With DFT (r2SCAN), we obtain for Hf₂Ti₂In in Pmmm (+2% biaxial strain parallel to (001), zero out-of-plane strain) a mean nearest-neighbour distance of 2.980 Å, a shortest Hf–neighbor distance in the first coordination shell of 2.967 Å and a distance from hafnium to the furthest atom in its first coordination sphere of 3.271 Å. Calculations on Zr4NiPt3Ge4 in Pm (+3% uniaxial strain along [010], other dimensions held) with DFT (r2SCAN) yield a mean nearest-neighbour distance of 2.614 Å, a shortest Pt–neighbor distance in the first coordination shell of 2.540 Å and a distance from platinum to the furthest atom in its first coordination sphere of 3.188 Å. Calculations on Lu2S3 in Pnma (on the lattice of Bi2S3) with r2SCAN+D3(BJ) yield a mean nearest-neighbour distance of 2.696 Å and an average Lu-site bond length (7 nearest neighbors) of 2.930 Å. With r2SCAN+rVV10, we obtain for MgZn₂Cl₆ in C2/m (cell parameters taken from MgMn₂Cl₆) a mean nearest-neighbour distance of 2.482 Å and an average Zn-site bond length (6 nearest neighbors) of 2.484 Å. With hybrid DFT (HSE06), we obtain for wurtzite ZnTe in P63mc (+2% uniaxial strain along [11-20], other dimensions held) a mean nearest-neighbour distance of 2.670 Å, a shortest Te–neighbor distance in the first coordination shell of 2.670 Å and a distance from tellurium to the furthest atom in its first coordination sphere of 2.683 Å. Calculations on Sr3Ru2O7 in I4/mmm (-2.4% biaxial strain in the (001) plane, other dimensions held) with DFT (r2SCAN) yield a mean nearest-neighbour distance of 2.091 Å, a shortest O–neighbor distance in the first coordination shell of 1.925 Å and a distance from oxygen to the furthest atom in its first coordination sphere of 2.002 Å. Calculations on Cr₈Pt in I4/mmm (cell parameters taken from V₈Pt) with DFT (r2SCAN) yield a mean nearest-neighbour distance of 2.475 Å and an average Cr-site bond length (14 nearest neighbors) of 2.755 Å. Calculations on Sc₄RhNi₂Ga in R3̄m (cell parameters taken from Sc₄RhPd₂Ga) with DFT (r2SCAN) yield a mean nearest-neighbour distance of 2.805 Å and an average Ni-site bond length (14 nearest neighbors) of 3.044 Å. With DFT (r2SCAN), we obtain for CaO₆Cl₂ in C2/c (cell parameters taken from CaO₆Br₂) a mean nearest-neighbour distance of 1.605 Å and an average Cl-site bond length (3 nearest neighbors) of 1.499 Å. With hybrid DFT (HSE06), we obtain for SrBiO3 in P21/c (+2.25% shear strain between [100] and [010]) a mean nearest-neighbour distance of 2.209 Å, a shortest Bi–neighbor distance in the first coordination shell of 2.094 Å and a distance from bismuth to the furthest atom in its first coordination sphere of 2.354 Å. With DFT (r2SCAN), we obtain for Sc₂Ni₄AlSi₃ in P4̄m2 (shear strain of +3.38% between the [110] and [001] directions) a mean nearest-neighbour distance of 2.368 Å, a shortest Si–neighbor distance in the first coordination shell of 2.200 Å and a distance from silicon to the furthest atom in its first coordination sphere of 2.340 Å. With DFT (r2SCAN), we obtain for Ti₄Co₂AgIn₄ in P2/m (+2.4% biaxial strain parallel to (001), zero out-of-plane strain) a mean nearest-neighbour distance of 2.603 Å, a shortest Ti–neighbor distance in the first coordination shell of 2.407 Å and a distance from titanium to the furthest atom in its first coordination sphere of 2.582 Å. Calculations on Pb₃Hg₄STe₆ in R3m (cell parameters taken from Cd₃Hg₄STe₆) with DFT (r2SCAN) yield a mean nearest-neighbour distance of 2.787 Å and an average Pb-site bond length (4 nearest neighbors) of 2.967 Å. With DFT (r2SCAN), we obtain for CuAg in Pmma (cell parameters taken from AgAu) a mean nearest-neighbour distance of 2.805 Å and an average Cu-site bond length (12 nearest neighbors) of 2.901 Å. With hybrid DFT (HSE06), we obtain for SrH₂F₄ in Fddd (cell parameters taken from CaH₂F₄) a mean nearest-neighbour distance of 1.298 Å and an average Sr-site bond length (8 nearest neighbors) of 2.406 Å. Calculations on Ge3SSe3Te2 in P3m1 (-3.6% biaxial strain in the (0001) plane, other dimensions held) with r2SCAN+D3(BJ) yield a mean nearest-neighbour distance of 2.566 Å, a shortest Ge–neighbor distance in the first coordination shell of 2.434 Å and a distance from germanium to the furthest atom in its first coordination sphere of 2.516 Å.